Simulation summary

Q: What does v2-sregTM give for a neutral Ni-on-Rh antisite defect (Ni(Rh)) in Nb₆NiRh in Pm3̄ (32-atom cell)?
A: The density of states within about 0.4 eV of the Fermi level is 1.030 states/eV per atom.

Task: estimate the PBEsol result for Bi substituting for Ge (Bi(Ge)) in AsGe₃LaRh₆ in P6̄m2 (1 in 9).
Answer: substitution energy 1.89 eV

Task: estimate the HSE12+SOC result for a (110)-oriented FeRhTi₄ surface in P4/mmm (4.2 Å film) (remark: doubtful: it includes the strain energy of another functional's geometry).
Answer: surface energy 2.39 J/m²

Q: What does WC give for a (110)-oriented CoFe₃Pt₄ surface in P4/mmm (7.6 Å film)?
A: The theoretical band gap is 0.00 eV.

Task: estimate the PBEsol result for a neutral S vacancy in PdPt3S4 in P42/m (32-atom cell, from the pure elements).
Answer: formation energy 3.67 eV

Task: estimate the r2SCAN result for a neutral Sc-on-Rh antisite defect (Sc(Rh)) in CoInRhSc in F4̄3m (32-atom cell).
Answer: mean outward shift of the defect site's first shell of neighbours 0.103 Å and largest shift of a host atom 0.125 Å

Task: estimate the HSE06 result for a neutral W-on-Ni antisite in WNi2 in P6/mmm (36-atom cell) (remark: doubtful).
Answer: density of states within about 0.4 eV of the Fermi level 0.550 states/eV per atom

Q: What does PBEsol give for a (010)-oriented ordered Hg₀.₂₅Zn₀.₇₅S₀.₂₅Se₀.₇₅ surface in Cm (10.0 Å film)?
A: The electron affinity is 4.28 eV.